oxygen vacancy with 2 incorporated hydrogen atoms near the interface of amorphous HfO2 on amorphous InGa3Zn2O8, a-HfO2 side of interface 1, d = 1.0 Å by DFT-HSE06 (remark: one site in one model; includes a wider rearrangement of the stack; a lower structure may be missing; the passivant doesn't stay bonded at the defect; not checked against measurements) -> binding energy (positive if bound) relative to 2 separate atoms of interstitial H 3.8 Å into the amorphous HfO2 (Fermi level at the VBM of amorphous InGa3Zn2O8) -1.18 eV, binding energy (positive if bound) relative to 2 separate atoms of interstitial H 3.8 Å into the amorphous HfO2 (Fermi level at mid-gap of amorphous InGa3Zn2O8) -1.18 eV, binding energy (positive if bound) relative to 2 separate atoms of interstitial H 3.8 Å into the amorphous HfO2 (Fermi level at the CBM of amorphous InGa3Zn2O8) -1.18 eV